LDA gives neutral V_Mn in Ca₂MnSnSe₄ (space group P2/m, no. 10) (supercell size: 32 atoms) (remark: doubtful: the moment doesn't fit the electron count, so bands are partly filled on this k-mesh) a total spin moment per cell of 13.14 μ_B and a largest atomic spin magnetic moment of 4.210 μ_B.

PET-OMat-S (machine-learned potential) gives the (100) surface of Pt2AuAg8 (space group C2/m) (21.0 Å film) a surface energy σ of 1.34 J/m2.

PBEsol predicts that Sb_S (site 1 of 3) in Li₃PS₄ (space group Pmn2₁, no. 31) (1 out of 16) (remark: doubtful) has a calculated largest gap near EF of 0.806 eV.

BEEF-vdW predicts that Co_Al (site 1 of 2) in D022 TiAl₃ (space group I4/mmm, no. 139) (1 out of 27) has a density of states within about 0.4 eV of the Fermi energy of 0.574 states/eV per atom, a spin polarization ratio near the Fermi energy of -5.53 %, a total spin moment per cell of 2.465 μ_B and a largest atomic spin magnetic moment of 1.631 μ_B.

HSE06 predicts that Zr2Nb3Fe (space group R-3m) has a density of states within about 0.4 eV of the Fermi energy of 0.597 states/eV per atom.

r2SCAN predicts that Au₂Ag (space group I4/mmm, no. 139) has a density of states within about 0.4 eV of the Fermi energy of 0.264 states/eV per atom.

r2SCAN predicts that the (112̄0) facet of AgCuZn₂ (space group R3̄m, no. 166) (6.9 Å thin film) (remark: doubtful) has a density of states within about 0.2 eV of the Fermi energy of 0.386 states/eV per atom.

r2SCAN gives the (11-20) surface of Fe3Co3Ni (space group R3m) (6.2 Å film) a magnetic moment per atom of 2.16 μ_B/atom.

PET-OMat-S (machine-learned potential) predicts that Ti₂SnS₂SeTe₃ (space group P1, no. 1) (remark: doubtful: it includes the strain energy of another functional's geometry) has an enthalpy of formation of -0.69 eV/atom.

optB88-vdW gives the (112̄0) facet of Nb₂C (space group P3̄m1, no. 164) (7.8 Å thin film) (remark: doubtful: it includes the strain energy of another functional's geometry) a surface energy σ of 3.18 J/m2.

r2SCAN predicts that Ag_Cu in anti-ReO3 Cu₃N (1 out of 24) has a substitutional energy of 0.82 eV.

HSEsol gives the (100) surface of BiInO3 (space group Pna21) (6.0 Å film) a calculated Eg of 3.66 eV.